hexagonal Zr$_{5}$Ge$_{3}$O (P6$_{3}$/mcm, hexagonal), neutral Zr vacancy (V$_\text{Zr}$) (8-fold site), cell size N$_{atoms}$ = 36 by r2SCAN+D3(BJ)-ATM => N(E) within ~0.4 eV of E$_{F}$ 0.468 states/eV per atom
tetragonal GdScSi(100) slab (I4/mmm, tetragonal), 4.2 Å thick by HSE06 hybrid DFT => calculated band gap 0.0 eV
tetragonal Y$_{5}$Pd$_{4}$In (P4/mmm, tetragonal) by PBEsol+DMFT => largest long-lived d-shell local moment in the paramagnetic state 0.015 Bohr magnetons, largest equal-time local magnetic moment of any d shell 0.760 Bohr magnetons, quasiparticle mass renormalization 1.006
tetragonal Ta$_{2}$V$_{2}$GeSi (P4mm, tetragonal) by rev-vdW-DF2 => N(E) within ~0.4 eV of E$_{F}$ 0.567 states/eV per atom
Y3Ru2Au (P4/mmm) by r2SCAN meta-GGA => N(E) within ~0.4 eV of E$_{F}$ 0.476 states/eV per atom
monoclinic Nb$_{4}$VC$_{5}$ (C2/m, monoclinic), substitutional S impurity at the C site (S$_\text{C}$) (next to 4 Nb and 2 V), substituted fraction x = 1/15 by optB88-vdW (remark: doubtful: it includes the strain energy of another functional's geometry) => substitution energy -0.2 eV
TiMo3Ga2C2 (P3m1), neutral Ga vacancy (next to 6 Ga and 6 Mo), 32-atom cell by HSE06 hybrid DFT => N(E) within ~0.4 eV of E$_{F}$ 0.356 states/eV per atom
tetragonal Ti$_{4}$MnIr (P4/mmm, tetragonal), substitutional Ag impurity at the Ir site (Ag$_\text{Ir}$), substituted fraction x = 1/4 by r2SCAN meta-GGA => substitution energy 2.5 eV
rhombohedral PtSSe (R$\bar{3}$m, rhombohedral), 2D form, layer number N = 1 by HSE06+D3 (remark: doubtful) => ionization potential 6.2 eV
monoclinic KLaSiS$_{4}$ (P2$_{1}$, monoclinic), neutral interstitial H (H$_\text{i}$), cell size N$_{atoms}$ = 28 by r2SCAN meta-GGA => displacement d$_{max}$ of the most displaced host atom 0.344 Å
orthorhombic ZrFe$_{4}$SiGe (Cmmm, orthorhombic) by r2SCAN meta-GGA => magnetization M 1.4 μB/atom
CdI2-type TiTe$_{2}$, substitutional Sb impurity at the Ti site (Sb$_\text{Ti}$), substituted fraction x = 1/9 by v2-sregTM => N(E) within ~0.4 eV of E$_{F}$ 0.467 states/eV per atom